compound, symmetry, functional, Vzz(Sn) [×10²¹ V/m²], Sn-site field-gradient asymmetry parameter
CsTlSnSe3, C2/m, r2SCAN+rVV10, 10.5, 0.82